Computed values

1. subsurface interstitial O under the Si-terminated hexagonal MoSi2(10-11) surface, the most weakly bound atom of an adsorbed layer of 5.6 O atoms/nm² (4 per cell), with the others left on the surface, most stable site 2.15 to 4.3 Å deep: r²SCAN+rVV10 on rescaled rev-vdW-DF2 geometries (remark: the same calculation in rev-vdW-DF2 missed its lab check on pure metals) ΔE relative to on-surface O 3.58 eV
2. reconstructed m-HfO2(001) (initially bare) with 5.7 per nm² of O→2 Cl substitutions, recoil ejection of HfCl from the surface, kick away from the surface along its normal, on HfCl as a whole, 2 Hf-O and 3 Hf-Cl anchoring bonds, Hf 2.26 Å below the topmost atom, 1.06 nm² cell, 0 K: r²SCAN+rVV10 on r²SCAN geometries (remark: not checked against measurements) energy required to fully detach neutral HfCl without re-optimisation of either fragment 17.94 eV
3. zircon-type ZrSiO4, F on the O site neighboring F on the O site, charge +1, spin 1/2, about C2 symmetry, nucleus: Zr with 6 O at 2.14 to 2.33 Å and 2 F at 2.32 Å, with the most spin: PBEsol on HSE06 geometries (remark: hardly checked against measurements for such a metal; this charge is never the stable one; the orbital term is left out, and may be large; the isotropic part lacks core polarization) ⁹¹Zr anisotropic hyperfine coupling constant b (A∥ = a + 2b) 22.7 MHz
4. the gas-phase dissociative ionization e⁻ + Ni(allyl)2 → Ni(allyl) + allyl⁺ + 2 e⁻: CCSD(T)//ωB97X-D3(BJ) (remark: not checked against measurements; some of this molecule's thresholds have a large triples correction) thermochemical threshold at 0 K 11.96 eV
5. amorphous indium zinc oxide with an atomic In:Zn ratio of 2:1, Zn atom (bonded to 4 O; 3.94 Å from the defect) at an O vacancy holding one H (charge +1; as H on metal; the missing O was bonded to 3 In and 1 Zn; nearest metals In at 2.3 Å, In at 2.4 Å, In at 2.4 Å, Zn at 2.7 Å and In at 2.9 Å): r2SCAN (remark: such values missed their lab check; a learned potential made the glass; the structure isn't a minimum in HSE06; includes a lasting rearrangement of the glass) ⁶⁷Zn C_Q 44.9 MHz, asymmetry parameter of the nuclear quadrupole interaction 0.60
6. transition state of the gas-phase protolysis Pt(CH3)2CpI + HI → Pt(CH3)CpI2 + CH4, step 1 of the 2-step path with 2S+1 = 1: ωB97X-D3(BJ) r_Pt–C (bond cleaved in the reaction) 2.24 angstrom, Mayer bond index of the Pt-C bond that the reaction cleaves 0.60, r_H–I (bond cleaved in the reaction) 2.15 angstrom, Mayer bond index of the H-I bond that the reaction cleaves 0.48, d(Pt–I) for the bond formed by the reaction 3.74 angstrom, Mayer bond index of the Pt-I bond that the reaction creates 0.08
7. clean monoclinic ZrO2(-111), ordered monolayer of the phosphonic acid C11H26NO3P (R-PO(OH)2 → RPO3H* + H*, R = 11-aminoundecyl, H* on a surface anion): r²SCAN+rVV10 on rev-vdW-DF2 geometries (remark: not checked against measurements; a small difference, which magnifies errors; at one density or more, a proton has passed between the heads, so the equation gives their average form; at one density or more, protons moved, so the layer isn't quite the equation's product) reaction energy per additional molecule as coverage goes from 2.25 to 4.51 nm⁻² (negative if favourable) -2.8 eV
8. (Ba, W) co-doped monoclinic HfO2 (P21/c) with 3.12% Ba and 3.12% W on the cation sites, cell and ions relaxed to zero stress, single Hf30BaWO64 SQS cell: HSE06 on r²SCAN+rVV10 geometries (remark: not checked against measurements) relative energy (polar Pca2_1 phase = 0) -51.9 meV per formula unit